rev-vdW-DF2 run on Rh(CH2CHCH2)2* fragmentation step giving Rh(CH2CHCH2)* + CH2CHCH2* on an Rh(111) slab finished: Rh-C distance in the transition state (breaking bond) = 2.79 Å, magnitude of the transition state's imaginary frequency (rigid slab) = 67 cm-1, net Bader charge on the adsorbate in the transition state = -0.02 e, zero-point correction to the forward barrier = 0.00 eV
optB88-vdW//r2SCAN+rVV10 run on amorphous SiO2 with 4.1 OH per nm², WF6 adsorbed on a full inhibitor layer of (dimethylamino)trimethylsilane (bound by SiMe3(NMe2) + H* → SiC3H9* + C2H7N; 2.8 per nm²), less one molecule per cell,, 1.45 nm² cell (remark: not checked against measurements; one patch of a glass that a learned potential made; the slab has a lower form) finished: molecular adsorption energy (negative if bound) = -0.51 eV
rev-vdW-DF2 on r2SCAN+rVV10 geometries run on hydrogenated amorphous silicon carbonitride (SiCN:H) with 39% H (modelled as Si36N22C28H54), reaction Si-H + H2 → Si-H + H2 of one molecule with one Si-H bond, mean over 3 typical bonds (remark: the same calculation in r2SCAN+rVV10 missed its lab check on reaction energies; the glass is a bond-switching model; an exchange, so it measures only a rearrangement of the glass) finished: reaction energy (from the free gas and the empty glass, with the by-product removed to the gas, negative if favourable) = 0.00 eV
RPBE//rev-vdW-DF2 run on Rh(CH3CH(CH2)CH3) adsorbed on Al/Rh-terminated RhAl(110) (remark: the same calculation in rev-vdW-DF2 missed its lab check) finished: formation energy (against Rh(s), CH4(g) and H2(g)) = 3.83 eV